RPBE + dilute-defect thermodynamics with r²SCAN vibrations predicts that Al on Cu's site in Cu3Al [Pmmn] (site of multiplicity 2 and symmetry mm2, with the a axis shorter than b) (remark: not checked against measurements) has a log10 c_eq (per lattice site) at 400 °C, stoichiometric composition of -3.3, a log10 c_eq (per lattice site) at 400 °C, Al-rich by 0.2 at.% of -3.1 and a log10 c_eq (per lattice site) at 400 °C, Cu-rich by 0.2 at.% of -3.5.
transition-state theory on r²SCAN+rVV10 gives the etch step (*Si)(*SiF)2SiF + H2O(g) → (*Si)(*SiF)SiF(OH) + *SiHF (H2O breaking the Si-Si chain bond) on Si(110) with a single fluorine atom chemisorbed on each first-layer silicon atom (1.25 nm² surface cell) (remark: this method missed its lab check on barriers) a decadic logarithm of the barrier-crossing frequency per vacant site in s⁻¹ from the gas at 1 Torr and 25 °C of -37.6, a decadic logarithm of the barrier-crossing frequency per vacant site in s⁻¹ from the gas at 1 Torr and 250 °C of -20.4, a decadic logarithm of the barrier-crossing frequency per vacant site in s⁻¹ from the gas at 1 Torr and 600 °C of -11.0, a log₁₀ of the surface reaction rate constant k (s⁻¹) from the adsorbed state at 25 °C of -34.2, a log₁₀ of the surface reaction rate constant k (s⁻¹) from the adsorbed state at 250 °C of -14.4 and a log₁₀ of the surface reaction rate constant k (s⁻¹) from the adsorbed state at 600 °C of -3.9.